harmonic transition-state theory on RPBE//rev-vdW-DF2 predicts that the bond scission CH3OH(a) → CH2OH(a) + H(a) on Ru(10-15) with an ethylbenzene adlayer of 1.8 molecules/nm² (1.69 nm² cell, PhEt: ethylbenzene) (remark: any barrier to entering the layer is left out) has a base-10 logarithm of the reaction probability per incident gas molecule at 300 °C, if not blocked by the layer of -10.4. harmonic transition-state theory on rev-vdW-DF2 gives MoOCl4(ads) → MoCl4(ads) + O(ads) on Mo(110) at a H precoverage of 5.3 nm⁻² (A = 1.12 nm²) (remark: this method missed its lab check on clean surfaces' barriers; the saddle has no imaginary mode on a rigid slab; may be too fast, as any rise to the separated fragments isn't counted) a base-10 logarithm of the reaction probability per incident gas molecule at 300 °C, if not blocked by the layer of 0.0.